Calculated properties

compound, symmetry, system, method, remark, result
[Cu(C5H8NO2)(H2O)] in water, -, "distorted T-shaped, singlet, ligand bound by 1 amine N and 1 carboxyl O; ligand, in any protonation state: L-prolinate", B3LYP-D4/C-PCM with no outer waters, -, Cu–N_amine bond distance 1.973 angstrom; Cu–O(carboxyl) distance 2.210 angstrom; Cu–O(water) bond distance 1.966 angstrom
gas-phase reaction Ge(NEtMe)4 → Ge(NHMe)(NEtMe)3 + C2H4, -, -, r2SCAN-D4//PBE0-D3(BJ), not checked against measurements, single-step barrier height in enthalpy at 298 K 263.8 kJ/mol
gaseous AlBr3(thf)⁻, -, "doublet, in loosely held pieces, anion of: tribromo(tetrahydrofuran)aluminium", ωB97X-D3(BJ), -, minimum Al-Br distance 2.348 angstrom; Al-O internuclear distance 5.367 angstrom
α-quartz silica, -, Pb_Si center, DD-RSH-CAM, a further charge may be stable, lowest stable defect charge state -2 e
amorphous InGaZnO4 of low density (5.53 g/cm³), -, "O atom (bonded to 1 In, 1 Ga and 2 Zn; 3.86 Å from the defect) at interstitial H (charge -1; as a hydroxyl; nearest metals Zn at 2.4 Å, Zn at 2.5 Å, Zn at 2.6 Å, In at 3.3 Å and Ga at 3.4 Å)", DFT-r2SCAN, "not checked against measurements; a learned potential made the glass; it may ionize in a larger cell; metals trap two of the electrons, and in HSE06 such forms are almost never as stable as charge +1; includes a lasting rearrangement of the glass; without the cell's charged background, about 0.2 eV higher per unit of positive charge; with the core hole its sign may differ", initial-state ΔBE(O 1s) vs. the O mean in the defect-free film 0.26 eV; initial-state O 1s core-level shift (CLS) from the same atom's binding energy in the pristine structure -0.01 eV
"propene adsorbed on hydroxylated α-Al2O3(0001), with 15.3 bridging OH per nm²", -, "not dissociated, surface concentration 0.73E14 cm-2", r2SCAN+rVV10, -, "surface deformation energy 0.01 eV; E_def(adsorbate) 0.00 eV; adsorbate-slab interaction energy, excluding deformation energies -0.41 eV; nonlocal dispersion contribution to the adsorption energy -0.20 eV"
TiN (titanium nitride), #225, "vacancy-mediated tungsten diffusion, Ti-site substitutional–vacancy pair, vacancy also on the Ti site", optB86b-vdW on r2SCAN geometries, the same calculation in r2SCAN missed its lab check, Ea for diffusion at constant cv 4.22 eV
reaction in which H2O2 in water oxidizes the germanium–silicon bond of the SiGe model cluster Ge(SiH3)(OH)2-SiH3, -, "microsolvated by 4 additional H2O, c(etchant) = 1 mol/L, oxidation in multiple steps", PBE0-D3(BJ)/SMD//B3LYP-D4, "this method missed its lab check; in ωB97M-V/SMD it lies below a neighboring minimum, so is no barrier from that side", free energy of TS1 with respect to the isolated reactants at 25 °C (Si–O formation with 2 H transfers) 63.7 kJ/mol
Au, Fm-3m, "Al on Au's site at the intrinsic stacking fault on (111), relative to its site in the bulk", PBEsol on rescaled r2SCAN geometries (VASP), not checked against measurements, "E_seg (hexagonal stacking, 1.2 Å from the fault midplane) -0.055 eV; relative energy of the site with local cubic stacking at a distance of 3.6 Å from the middle of the fault -0.032 eV"
RhAl, Pm-3m, "slip by [001] on (110), under 2% tensile biaxial strain in the plane", PBEsol on r2SCAN geometries, not checked against measurements, unstable SFE with out-of-plane relaxation only 1513 mJ/m²
"a 4-atom Ni cluster on bare cubic TaN(100), distorted", -, unreacted with the surface, r2SCAN+rVV10, "this method missed its lab check; a much lower form may have been missed; the slab's magnetism may be an artefact; the heaped form may be barely stable, or a saddle; a soft, vacancy-free slab, unlike the real crystal; the flat form isn't level", energy of the heaped or upright form less the flat-lying form 1.04 eV
ZnSe (zinc selenide), #216, "intrinsic stacking fault (ISF) on (111), at an electron carrier density ne of 2×10^20 cm^-3", HSE06 on r2SCAN geometries, not checked against measurements, fault energy per unit area 15.2 mJ/m²
surface reaction IrO(hfac)(ads) → IrO(ads) + hfac(ads) on Ir(111), -, hfac: hexafluoroacetylacetonate, RPBE//rev-vdW-DF2, the top lies below the separated reactants or products, forward activation barrier from the adsorbed reactant -0.04 eV
trigonal yttrium oxyfluoride, -, C_O center, DFT-r2SCAN, -, Bader charge of the C atom in charge state +6 2.28 e; Bader charge of the C atom in charge state +4 1.06 e; Bader charge of the C atom in charge state +2 -0.16 e; Bader charge of the C atom in charge state +1 -0.73 e; Bader charge of the C atom in charge state 0 -1.27 e; Bader charge of the C atom in charge state -1 -1.71 e
bare Si(100) p(2x2) slab with tilted dimers, -, "one impact of a neutral 12 eV H atom, incident along the normal, aimed at a point 0.1 Å from the middle of the widest gap between the top atoms, on a line that passes 2.00 Å from Si 1.4 Å below the top and 0.10 Å from Si 2.7 Å below the top, slab at 0 K, at the moment of the greatest force on the projectile", r2SCAN molecular dynamics, "one trajectory, not a mean", force F exerted on the projectile 56.5 eV/Å; distance r from the incident particle to the nearest Si atom 0.83 angstrom; depth of the impinging particle referenced to the topmost atom of the host (positive downwards) 1.86 angstrom; Ek(projectile) 0.28 eV
AlHBr2(a) → AlHBr(a) + Br(a) on the Mo(110) facet, -, -, r2SCAN+rVV10//rev-vdW-DF2, the same calculation in rev-vdW-DF2 missed its lab check; the saddle is mainly another motion than the bond's breaking; the top lies below the separated reactants or products, "forward activation barrier from the adsorbed reactant -0.01 eV; Ea,app (from the gas-phase reactant) -3.24 eV"